First-principles data

According to HSE06, Rb2Be8As5P (space group #10) (remark: doubtful: it includes the strain energy of another functional's geometry) has an energy relative to the composition-weighted average of RbBe4P3 and RbBe4As3 in their R-3m forms of 5.217 meV atom⁻¹.